First-principles data

## P42/mnm SnO$_2$ with [H_O] = 1.7×10²¹ cm⁻³ (3.12% of O sites), periodically repeated neutral dopants, lattice constants fixed at the undoped r2SCAN values, no SOC
DFT (r2SCAN) results
remark: the same calculation in HSE06 missed its lab check
computed change in the band gap on doping (between the host-like band edges): 0.412 eV